Calculated properties

Crystal & Symmetry & System & Method & Result \\
\hline
Pd6AlBBi & P-6 & -1.2% uniaxial strain along [0001] & DFT-r2SCAN & theoretical bandgap energy 0.00 eV \\
trigonal Cd1 Hg1 S1 Se1 & #156 & - & DFT-PBEsol & formation energy -0.38 eV atom⁻¹ \\